Simulation summary

La6Sb2TeSe3 in C2/m / r²SCAN+rVV10 / shear modulus G: 35.6 GPa / Young's modulus E: 90.5 GPa / Poisson coefficient: 0.27 / crystal density: 6.39 g/cm³ / inverse volume compressibility: 66.3 GPa / Ranganathan–Ostoja-Starzewski anisotropy index: 2.2
MnMgTe4 in P21/c / r²SCAN+rVV10 / shear modulus G: 27.4 GPa / Young's modulus E: 68.3 GPa / Poisson coefficient: 0.25 / crystal density: 5.76 g/cm³ / inverse volume compressibility: 44.9 GPa / Ranganathan–Ostoja-Starzewski anisotropy index: 0.01
InPtSr in Pnma / DFT (r2SCAN) / shear modulus G: 27.5 GPa / Young's modulus E: 73.1 GPa / Poisson coefficient: 0.33 / crystal density: 8.98 g/cm³ / inverse volume compressibility: 70.4 GPa / Ranganathan–Ostoja-Starzewski anisotropy index: 0.40
Ba3Sb2O in Pbam / r²SCAN+rVV10 / shear modulus G: 21.5 GPa / Young's modulus E: 53.7 GPa / Poisson coefficient: 0.25 / crystal density: 5.55 g/cm³ / inverse volume compressibility: 35.1 GPa / Ranganathan–Ostoja-Starzewski anisotropy index: 0.14
FeS2O6 in P-1 / r²SCAN+U / shear modulus G: 19.2 GPa / Young's modulus E: 48.5 GPa / Poisson coefficient: 0.26 / crystal density: 2.76 g/cm³ / inverse volume compressibility: 30.5 GPa / Ranganathan–Ostoja-Starzewski anisotropy index: 1.6
Ba7Ag(BO3)6 in P-1 / DFT (r2SCAN) / shear modulus G: 25.6 GPa / Young's modulus E: 67.5 GPa / Poisson coefficient: 0.32 / crystal density: 4.92 g/cm³ / inverse volume compressibility: 59.3 GPa / Ranganathan–Ostoja-Starzewski anisotropy index: 0.54
V5W5Si6 in Cm / DFT (r2SCAN) / shear modulus G: 140 GPa / Young's modulus E: 352 GPa / Poisson coefficient: 0.26 / crystal density: 10.2 g/cm³ / inverse volume compressibility: 245 GPa / Ranganathan–Ostoja-Starzewski anisotropy index: 0.07
Ru3Ba2O8 in C2/m / DFT (r2SCAN) / shear modulus G: 31.0 GPa / Young's modulus E: 85.6 GPa / Poisson coefficient: 0.38 / crystal density: 6.03 g/cm³ / inverse volume compressibility: 114 GPa / Ranganathan–Ostoja-Starzewski anisotropy index: 2.7
Rh3Ni3V2 in Pmmm / DFT (r2SCAN) / shear modulus G: 121 GPa / Young's modulus E: 310 GPa / Poisson coefficient: 0.28 / crystal density: 9.91 g/cm³ / inverse volume compressibility: 235 GPa / Ranganathan–Ostoja-Starzewski anisotropy index: 0.49
Ba5Ge2Sb in I4/mcm / DFT (r2SCAN) / shear modulus G: 17.5 GPa / Young's modulus E: 43.3 GPa / Poisson coefficient: 0.24 / crystal density: 5.02 g/cm³ / inverse volume compressibility: 27.3 GPa / Ranganathan–Ostoja-Starzewski anisotropy index: 0.22
Al3Pd2Sc2 in C2/m / DFT (r2SCAN) / shear modulus G: 52.4 GPa / Young's modulus E: 136 GPa / Poisson coefficient: 0.30 / crystal density: 5.22 g/cm³ / inverse volume compressibility: 113 GPa / Ranganathan–Ostoja-Starzewski anisotropy index: 0.70
HfTi3As2P2 in P3m1 / DFT (r2SCAN) / shear modulus G: 90.1 GPa / Young's modulus E: 222 GPa / Poisson coefficient: 0.23 / crystal density: 6.57 g/cm³ / inverse volume compressibility: 137 GPa / Ranganathan–Ostoja-Starzewski anisotropy index: 0.51
KCuTe in P63/mmc / r²SCAN+rVV10 / shear modulus G: 22.6 GPa / Young's modulus E: 55.8 GPa / Poisson coefficient: 0.23 / crystal density: 4.56 g/cm³ / inverse volume compressibility: 30.5 GPa / Ranganathan–Ostoja-Starzewski anisotropy index: 0.95
Zn2IrLa2 in C2/m / DFT (r2SCAN) / shear modulus G: 20.8 GPa / Young's modulus E: 55.8 GPa / Poisson coefficient: 0.34 / crystal density: 8.14 g/cm³ / inverse volume compressibility: 58.3 GPa / Ranganathan–Ostoja-Starzewski anisotropy index: 0.31
Sc4Pd5Cu in P4/mmm / DFT (r2SCAN) / shear modulus G: 35.6 GPa / Young's modulus E: 97.6 GPa / Poisson coefficient: 0.37 / crystal density: 7.64 g/cm³ / inverse volume compressibility: 127 GPa / Ranganathan–Ostoja-Starzewski anisotropy index: 1.2
β-AlYbB4 / DFT (r2SCAN) / shear modulus G: 159 GPa / Young's modulus E: 366 GPa / Poisson coefficient: 0.15 / crystal density: 6.80 g/cm³ / inverse volume compressibility: 173 GPa / Ranganathan–Ostoja-Starzewski anisotropy index: 0.67